Simulation summary

Crystal & Space group & System & Functional & Remark & Result \\
\hline
Y$_{2}$ScN$_{3}$ & P$\bar{3}$m1 & (11$\bar{2}$0) surface plane, film 8.4 angstroms in thickness & GGA-PBEsol & - & ionization potential 2.80 eV \\
InGa$_{4}$P$_{2}$Sb$_{3}$ & Cm & - & LDA & - & density of states within about 0.4 eV of the Fermi level 0.064 states/eV per atom \\
Y$_{2}$BiO$_{2}$ & I4/mmm & substitutional carbon on the oxygen site, substitution level 1/10 & GGA-PBEsol & - & substitution energy 8.87 eV \\
stannite Cu$_{2}$CdGeSe$_{4}$ & - & substitutional bismuth on the cadmium site, substitution level 1/5 & TASK & - & net spin moment of the cell 1 μB; largest spin moment on one atom 0.210 μB \\
AuAg & Pmma & (001) surface plane, film 5.0 angstroms in thickness & HSE & - & calculated band gap 0.00 eV \\
Y$_{3}$TaO$_{7}$ & Cmcm & - & r²SCAN & - & lattice constant a 7.405 Å; lattice constant b 10.49 Å; lattice constant c 7.466 Å \\
H$_{6}$AlO$_{4}$I & C2/c & substitutional silicon on the aluminum site, substitution level 1/4 & LDA & doubtful: it includes the strain energy of another functional's geometry & substitution energy 3.92 eV \\
RuCo$_{2}$Al$_{3}$ & P4/mmm & (110) surface plane, film 4.1 angstroms in thickness & GGA-PBEsol & - & work function 4.76 eV \\
Pd$_{8}$Si$_{2}$S & C2/m & (110) surface plane, film 11.5 angstroms in thickness & r²SCAN & - & density of states within about 0.2 eV of the Fermi level 0.435 states/eV per atom \\
TaPt$_{2}$S$_{2}$Se$_{4}$ & Cm & neutral vacancy on the platinum sublattice (next to 1 S and 5 Se), simulation box of 27 atoms & r2SCAN+D3(BJ) & - & density of states within about 0.4 eV of the Fermi level 0.288 states/eV per atom \\
PdAuIn$_{2}$ & P4/mmm & (110) surface plane, film 4.7 angstroms in thickness & BEEF-vdW & doubtful: the k-mesh, or the interpolation on it, may be too coarse & density of states within about 0.2 eV of the Fermi level 0.303 states/eV per atom \\
Al3B5N5P3 & Cm & sheet, 2 layers & HSE06+D3(BJ) & - & hole mass (harmonic mean over directions) 0.308 m_e \\
Au2Cu2Sn & I4mm & Pt substituting for Au (10-fold site), 1 in 10 & r²SCAN & - & lattice constant a 3.389 Å; lattice constant c 14.20 Å; mean distance from the doped site to its 10 nearest neighbours 2.692 Å; change in volume per atom -0.854 % \\
TeI$_{4}$ & P$\bar{1}$ & substitutional selenium on the iodine site (1-fold site), substitution level 1/24 & HSE06+D3(BJ) & - & calculated widest gap near the Fermi level 1.021 eV; largest spin moment on one atom 0.565 μB \\
GeSnO$_{4}$ & P2$_{1}$/c & - & r²SCAN & - & volume 10.7 Å³ per atom \\
PdF$_{3}$ & P321 & (10$\bar{1}$0) surface plane, film 15.6 angstroms in thickness & HSE & - & work function 8.66 eV \\
BaPt$_{4}$Si$_{4}$ & I4/m & (100) surface plane, film 4.2 angstroms in thickness & optPBE-vdW & - & density of states within about 0.2 eV of the Fermi level 0.577 states/eV per atom \\
V$_{2}$W & P$\bar{3}$m1 & - & SevenNet-l3i5 (machine-learned potential) & without LO-TO splitting & highest zone-center phonon frequency 172 cm⁻¹ \\
As$_{3}$Se$_{4}$ & - & substitutional antimony on the arsenic site (site 1 of 2) in a sheet, substitution level 1/12 & r2SCAN+SOC & - & work function 4.53 eV \\
Mg$_{3}$Zr$_{4}$ & P6$_{3}$/m & - & EAM (force field) & - & lowest optical phonon at the zone centre (negative if imaginary) 93.79 cm⁻¹ \\
Ti$_{3}$SiC & - & film with its surfaces parallel to the (001) planes, ~12 Å thick, indexed on the ordered crystal's axes, outermost Ti replaced by Hf & HSE & - & calculated band gap 0.00 eV \\
SnPtGe & F$\bar{4}$3m & (110) surface plane, film 8.8 angstroms in thickness & GGA-PBEsol & - & density of states within about 0.2 eV of the Fermi level 0.328 states/eV per atom \\
MgPb$_{3}$SnS$_{5}$ & Cm & substitutional silver on the lead site (site 2 of 3), substitution level 1/9 & LDA & - & calculated widest gap near the Fermi level 0.331 eV; calculated gap between filled and empty levels 0.000 eV \\
Sr$_{2}$MgAg & P4/mmm & (110) surface plane, film 11.1 angstroms in thickness & mBEEF & - & work function 2.64 eV \\
WMoTe$_{4}$ & Cmm2 & 2D form, 2 monolayers & MS1 & - & hole mass (harmonic mean over directions) 0.474 m_e \\
TiAu2 & I4/mmm & (101) surface, 12.7 Å film & HSE & - & net magnetic moment 0.42 μB per atom \\
CaPdPtGe$_{2}$ & P4/nmm & - & PET-MAD-S 1.6 (machine-learned potential) & - & formation energy -0.80 eV per atom \\
NiWO4 & P2/c & Gd substituting for W, 1 in 4 & BLYP+U+SOC & not the ground state; doubtful & net spin moment of the cell 11.94 μB \\
Ti$_{5}$In & - & film with its surfaces parallel to the (010) planes, thickness: approx. 12 Å & rMS-RPBEl & - & density of states within about 0.2 eV of the Fermi level 1.538 states/eV per atom \\
La$_{5}$Cu$_{4}$Zn & P4/mmm & (110) surface plane, film 10.2 angstroms in thickness & r²SCAN & - & work function 2.80 eV \\
Li$_{2}$PtO$_{3}$ & C2/m & - & SevenNet-0+D3(BJ) (machine-learned potential) & - & volume 9.2 Å³ per atom \\
TaW$_{2}$ & P2$_{1}$/m & - & LDA & - & density of states within about 0.4 eV of the Fermi level 0.429 states/eV per atom \\